Calculated properties

When gaseous InH2(iPr) (name: dihydrido(isopropyl)indium) is calculated with binary-encounter-Bethe (BEB) theory on G0W0 levels//ωB97X-D3(BJ) (remark: this method missed its lab check), the σ_max (total electron-impact ionization) is 14.5 Å².

We ran binary-encounter-Bethe (BEB) theory on Hartree-Fock orbitals with an ωB97M-V threshold on gaseous ZnEt(CF3) (name: ethyl(trifluoromethyl)zinc) (remark: this method missed its lab check) and found that its σ_max (total electron-impact ionization) is 12.0 Å².

We ran binary-encounter-Bethe (BEB) theory on Hartree-Fock orbitals with an ωB97M-V threshold on gaseous AlF(OH)2 (name: fluorodihydroxoaluminium) (remark: this method missed its lab check) and found that its σ_max (total electron-impact ionization) is 6.58 Å².

When gaseous PbCl (name: lead monochloride) is calculated with binary-encounter-Bethe (BEB) theory on Hartree-Fock orbitals with an ωB97M-V threshold (remark: this method missed its lab check; too low, as an outer core shell is left out), the σ_max (total electron-impact ionization) is 7.98 Å².